First-principles data

Calculations on ordered Ge0.5SiSn0.5C (space group #8) (uniaxial strain ε = +1% along [010]) with PBEsol yield a near-Fermi-level density of states (DOS, window half-width ≈ 0.2 eV) of 0.101 states/eV per atom, a strain energy per atom of 0.601 meV per atom and a uniaxial stress (tension positive) of 1.392 GPa.
Calculations on TiS2 (space group P-3m1) (+3% biaxial strain in the (0001) plane, other dimensions held) with LDA (remark: doubtful) yield a near-Fermi-level density of states (DOS, window half-width ≈ 0.2 eV) of 0.178 states/eV per atom.
Calculations on bcc Au with LDA yield a near-Fermi-level density of states (DOS, window half-width ≈ 0.2 eV) of 0.268 states/eV per atom, an average Fermi velocity of 14.60 10⁵ m/s, a c11 of 208.0 GPa, a c12 of 210.4 GPa and a c44 of 103.9 GPa.
With r2SCAN, we obtain for Zr2SnO3 (space group #187) a near-Fermi-level density of states (DOS, window half-width ≈ 0.2 eV) of 0.523 states/eV per atom.
Calculations on Al4C2Si (space group #160) with PBE yield a near-Fermi-level density of states (DOS, window half-width ≈ 0.2 eV) of 0.343 states/eV per atom.
Calculations on PbSi3C2Ge2 (space group #35) with GFN1-xTB (tight binding) yield a near-Fermi-level density of states (DOS, window half-width ≈ 0.2 eV) of 0.246 states/eV per atom.
With PBEsol, we obtain for AlB4P5 (space group #160) a near-Fermi-level density of states (DOS, window half-width ≈ 0.2 eV) of 0.121 states/eV per atom.
With r2SCAN, we obtain for Ag3In (space group #65) a near-Fermi-level density of states (DOS, window half-width ≈ 0.2 eV) of 0.283 states/eV per atom.
Calculations on PtNi4 (space group #166) (biaxially strained by +2% in the (0001) plane) with PBE yield a near-Fermi-level density of states (DOS, window half-width ≈ 0.2 eV) of 1.688 states/eV per atom, an electron spin polarization in an energy window around E_F of -78.10 %, a largest local spin magnetic moment μ_spin of 0.735 μ_B and an average of the two in-plane principal stresses (tension taken as positive) of 7.383 GPa.
Calculations on Si (space group #139) with LDA yield a near-Fermi-level density of states (DOS, window half-width ≈ 0.2 eV) of 0.391 states/eV per atom, an average Fermi velocity of 17.65 10⁵ m/s and a total energy relative to the beta-tin structure of 183.6 meV per atom.
With revPBE, we obtain for hcp Pd (space group P63/mmc) a near-Fermi-level density of states (DOS, window half-width ≈ 0.2 eV) of 2.274 states/eV per atom and an average Fermi velocity of 2.521 10⁵ m/s.
Calculations on a sheet of MoReSe4 (+0.5% biaxial strain in its plane) with LDA yield a near-Fermi-level density of states (DOS, window half-width ≈ 0.2 eV) of 0.425 states/eV per atom, a strain energy per atom of 0.432 meV per atom and an average in-plane stress σ_2D (+ tensile, − compressive) of 0.612 N/m.